Co₆ZnGe (P4/mmm), non-spin-polarized | HSE06 | theoretical band gap: 0.00 eV
C15 HfFe2 (Fd-3m) | PBEsol | volume: 13.6 Å³/atom
TaMnIr₂ (Pmmm), pressurized to 8 GPa | PET-OMat-S (machine-learned potential) (remark: not the ground state) | volume: 14.2 Å³/atom
Mg₄Ag₃Ge (R-3m) | HSE06 | density of states within about 0.2 eV of the Fermi level: 0.250 states/eV per atom
epsilon-tungsten hemicarbide, (11-20)-plane biaxial strain: +2% | r2SCAN | density of states within about 0.2 eV of the Fermi level: 0.571 states/eV per atom | energy relative to the unstrained cell: 18.41 meV/atom | mean in-plane stress, positive in tension: 11.41 GPa
Na2CO3 (P63/mmc), -1.5% biaxial strain in the (0001) plane | M06-SX | theoretical band gap: 5.25 eV
XeF₂ (xenon(II) fluoride) (I4/mmm), uniaxially strained by +1.5% along [001] | HSE06+BSE | binding energy of the lowest direct exciton: 3.512 eV | energy of the lowest bright exciton: 2.722 eV
6H-carborundum (P6₃mc) | HSE06 | mean electron mass: 0.55 m_e; vs lab value: electron mass 0.61 m_e (6H)
NbMo₂S₃Te₂Se (Cm) | r2SCAN+D3(BJ) | energy of formation: -0.81 eV/atom
NaInHfF₆ (P312), (10-10)-plane biaxial strain: +2% | LC-ωPBE | theoretical smallest direct gap: 10.67 eV
Ir4Al5 (P-1), on the lattice of Ag4Al5 | HSE06 | theoretical band gap: 0.00 eV
CrAu₄Mg₃ (I4/mmm) | BEEF-vdW (remark: not the ground state) | volume: 18.3 Å³/atom
FeCo₂ (Cmmm) | PBEsol (remark: not the ground state) | density: 9.408 g/cm³ | mean distance to the nearest neighbour: 2.423 Å | lattice constant a: 3.470 Å | lattice constant b: 10.20 Å | lattice constant c: 3.466 Å | mean distance from the Co site to its 12 nearest neighbours: 2.436 Å
CAuClSe (Cmcm) | r2SCAN0 | theoretical smallest direct gap: 3.923 eV
NbWCo₉Cu (R3m) | PBEsol | lowest optical phonon at the zone centre (negative if imaginary): 111.6 cm⁻¹
Ba₄Zn₂Al (R-3m) | r2SCAN | energy of formation: -0.11 eV/atom